r2SCAN with spin–orbit coupling gives p-type conduction in SrZnSi (P6<sub>3</sub>/mmc) (remark: The undoped crystal's own electrons and holes change the coefficient by 10 μV/K or more up to 10²⁰ per cm³ at 300 K, up to 10²⁰ at 600 K and up to 10²¹ at 900 K, and the second set's often at heavier doping and lower temperature too. Those values, of which some even have their sign reversed, hang on the overlap, and on giving electrons and holes the same relaxation time. r2SCAN can close a real gap. HSE06 gives these bands no gap) a Seebeck coefficient at 600 K (doping 1e+19 per cm³) of -9 μV/K and a Seebeck coefficient at 600 K (doping 1e+20 per cm³) of -7 μV/K.

HSE06 with spin–orbit coupling predicts that p-type conduction in Pd<sub>2</sub>OF<sub>2</sub> (I4<sub>1</sub>/amd) (remark: The holes are so heavy that they may hop rather than move in bands, which the calculation assumes) has a Seebeck coefficient at 600 K (doping 1e+18 per cm³) of 859 μV/K, a Seebeck coefficient at 600 K (doping 1e+19 per cm³) of 661 μV/K, a Seebeck coefficient at 600 K (doping 1e+20 per cm³) of 463 μV/K and a Seebeck coefficient at 600 K (doping 1e+21 per cm³) of 266 μV/K.

HSE06 with spin–orbit coupling predicts that p-type conduction in CaNiO<sub>3</sub> (P6<sub>3</sub>mc) has a Seebeck coefficient at 600 K (doping 1e+18 per cm³) of 687 μV/K, a Seebeck coefficient at 600 K (doping 1e+19 per cm³) of 489 μV/K, a Seebeck coefficient at 600 K (doping 1e+20 per cm³) of 298 μV/K and a Seebeck coefficient at 600 K (doping 1e+21 per cm³) of 161 μV/K.

r2SCAN with spin–orbit coupling predicts that electrons in cubic La2O3 (Ia-3) has a Seebeck coefficient at 600 K (doping 1e+21 per cm³) of -33 μV/K.

HSE06 with spin–orbit coupling predicts that p-type conduction in barium zinc niobate (Ba<sub>3</sub>ZnNb<sub>2</sub>O<sub>9</sub>) (P-3m1) has a Seebeck coefficient at 600 K (doping 1e+18 per cm³) of 811 μV/K, a Seebeck coefficient at 600 K (doping 1e+19 per cm³) of 612 μV/K, a Seebeck coefficient at 600 K (doping 1e+20 per cm³) of 414 μV/K and a Seebeck coefficient at 600 K (doping 1e+21 per cm³) of 221 μV/K.

HSE06 with spin–orbit coupling gives p-type conduction in Th(NO<sub>3</sub>)<sub>2</sub>(OH)<sub>2</sub>·2H<sub>2</sub>O (C2/c) (remark: The holes are so heavy that they may hop rather than move in bands, which the calculation assumes) a Seebeck coefficient at 600 K (doping 1e+18 per cm³) of 821 μV/K, a Seebeck coefficient at 600 K (doping 1e+19 per cm³) of 623 μV/K, a Seebeck coefficient at 600 K (doping 1e+20 per cm³) of 424 μV/K and a Seebeck coefficient at 600 K (doping 1e+21 per cm³) of 223 μV/K.

HSE06 with spin–orbit coupling gives p-type conduction in LiBa<sub>2</sub>Si<sub>3</sub> (Fddd) a Seebeck coefficient at 600 K (doping 1e+18 per cm³) of -86 μV/K.

HSE06 with spin–orbit coupling gives p-type conduction in rubidium hexafluorobismuthate (RbBiF<sub>6</sub>) (R-3) (remark: The holes are so heavy that they may hop rather than move in bands, which the calculation assumes) a Seebeck coefficient at 600 K (doping 1e+18 per cm³) of 919 μV/K, a Seebeck coefficient at 600 K (doping 1e+19 per cm³) of 721 μV/K, a Seebeck coefficient at 600 K (doping 1e+20 per cm³) of 522 μV/K and a Seebeck coefficient at 600 K (doping 1e+21 per cm³) of 324 μV/K.

HSE06 with spin–orbit coupling gives p-type conduction in CdC<sub>7</sub>H<sub>2</sub>O<sub>6</sub>·3H<sub>2</sub>O (P1) a Seebeck coefficient at 600 K (doping 1e+18 per cm³) of 764 μV/K, a Seebeck coefficient at 600 K (doping 1e+19 per cm³) of 566 μV/K, a Seebeck coefficient at 600 K (doping 1e+20 per cm³) of 368 μV/K and a Seebeck coefficient at 600 K (doping 1e+21 per cm³) of 176 μV/K.

r2SCAN with spin–orbit coupling predicts that conduction-band electrons in Li<sub>2</sub>B<sub>6</sub>O<sub>9</sub>F<sub>2</sub> (Cc) has a Seebeck coefficient at 600 K (doping 1e+21 per cm³) of -27 μV/K.

HSE06 with spin–orbit coupling predicts that conduction-band electrons in Ag<sub>4</sub>TiSe<sub>4</sub> (I-42m) has a Seebeck coefficient at 600 K (doping 1e+18 per cm³) of -686 μV/K, a Seebeck coefficient at 600 K (doping 1e+19 per cm³) of -488 μV/K, a Seebeck coefficient at 600 K (doping 1e+20 per cm³) of -291 μV/K and a Seebeck coefficient at 600 K (doping 1e+21 per cm³) of -108 μV/K.

HSE06 with spin–orbit coupling predicts that p-type conduction in potassium fluorotitanate (K<sub>2</sub>TiF<sub>6</sub>) (P6<sub>3</sub>mc) (remark: The holes are so heavy that they may hop rather than move in bands, which the calculation assumes) has a Seebeck coefficient at 600 K (doping 1e+18 per cm³) of 897 μV/K, a Seebeck coefficient at 600 K (doping 1e+19 per cm³) of 698 μV/K, a Seebeck coefficient at 600 K (doping 1e+20 per cm³) of 500 μV/K and a Seebeck coefficient at 600 K (doping 1e+21 per cm³) of 302 μV/K.

r2SCAN with spin–orbit coupling predicts that holes in Ga2S3 (R-3m) (remark: The undoped crystal's own electrons and holes change the coefficient by 10 μV/K or more up to 10¹⁹ per cm³ at 600 K and up to 10²⁰ at 900 K, and the second set's often at heavier doping and lower temperature too. Those values, of which some even have their sign reversed, hang on the gap, and on giving electrons and holes the same relaxation time. r2SCAN usually makes a gap too narrow. HSE06 gives these bands a gap of 1.01 eV) has a Seebeck coefficient at 600 K (doping 1e+18 per cm³) of -5 μV/K.

HSE06 with spin–orbit coupling predicts that holes in 21R-SiC (R3m) has a Seebeck coefficient at 600 K (doping 1e+18 per cm³) of 690 μV/K and a Seebeck coefficient at 600 K (doping 1e+19 per cm³) of 492 μV/K.

HSE06 with spin–orbit coupling gives p-type conduction in ordered In<sub>0.5</sub>Ga<sub>0.5</sub>F<sub>3</sub> (R-3) (remark: The holes are so heavy that they may hop rather than move in bands, which the calculation assumes) a Seebeck coefficient at 600 K (doping 1e+18 per cm³) of 872 μV/K, a Seebeck coefficient at 600 K (doping 1e+19 per cm³) of 674 μV/K, a Seebeck coefficient at 600 K (doping 1e+20 per cm³) of 476 μV/K and a Seebeck coefficient at 600 K (doping 1e+21 per cm³) of 279 μV/K.

HSE06 with spin–orbit coupling gives p-type conduction in CaAu<sub>2</sub>O<sub>4</sub> (I4<sub>1</sub>/a) a Seebeck coefficient at 600 K (doping 1e+18 per cm³) of 763 μV/K, a Seebeck coefficient at 600 K (doping 1e+19 per cm³) of 565 μV/K, a Seebeck coefficient at 600 K (doping 1e+20 per cm³) of 369 μV/K and a Seebeck coefficient at 600 K (doping 1e+21 per cm³) of 192 μV/K.

HSE06 with spin–orbit coupling predicts that holes in BeS (P63mc) has a Seebeck coefficient at 600 K (doping 1e+18 per cm³) of 658 μV/K, a Seebeck coefficient at 600 K (doping 1e+19 per cm³) of 461 μV/K, a Seebeck coefficient at 600 K (doping 1e+20 per cm³) of 274 μV/K and a Seebeck coefficient at 600 K (doping 1e+21 per cm³) of 118 μV/K.